First-principles data

r2SCAN+rVV10 predicts that hexagonal BaAgP [P6_3/mmc, No. 194] has a density-of-states mass of the electrons of 1.112 mₑ, an electron mass in the lightest direction of 0.43 mₑ, an electron mass in the heaviest direction of 0.921 mₑ, an electrons' distance to the next band at their edge of 0.13 eV, a density-of-states mass of the holes of 0.428 mₑ and a hole mass in the lightest direction of 0.157 mₑ.

an independent-particle absorption spectrum (r2SCAN+rVV10, shifted to G0W0's gap) predicts that monoclinic RbNaTiO3 [C2/c, No. 15] (gap: G0W0, wavelength: 589, thickness: 500) has a refractive index at 589 nm of 1.78 and a birefringence at 589 nm of 0.088.